formula & case & theory & remark & result \\
\hline
CCO adsorbed on Ru(10-15) & - & optB88-vdW//rev-vdW-DF2 & the same calculation in rev-vdW-DF2 missed its lab check & formation energy relative to CH4(g), H2O(g) and H2(g) 2.15 eV \\
one excess H2O in molecular or dissociated (2 OH) form in a-InGaZnO4 generated by melt quenching at 270 K/ps & at a site beside a void where it rests at charge 0 as two hydroxyls, with O bonded to Zn at 2.00 Å, Zn at 2.06 Å, Ga at 2.11 Å, and O bonded to Zn at 2.06 Å, In at 2.11 Å, Fermi level at the conduction band minimum, against water vapour & r²SCAN & a learned potential made the glass; not checked against measurements, and a related check on crystals missed; without dispersion; one site in one model & defect formation energy E^f[X^q] for q = 0 -1.41 eV \\
H atom adsorbed on Mo(110) at a Br precoverage of 3.6 nm⁻² & 1.12 nm² cell & optB88-vdW//rev-vdW-DF2 & the same calculation in rev-vdW-DF2 missed its lab check on clean surfaces & formation energy E_f with respect to gaseous H2 -0.64 eV; adsorption energy difference from the bare surface (positive if weaker) 0.03 eV \\